DFT results

PBEsol gives Mn3Co2Ni7 [Pmmm] (at 4 GPa) an average volume per atom of 10.4 Å3/atom.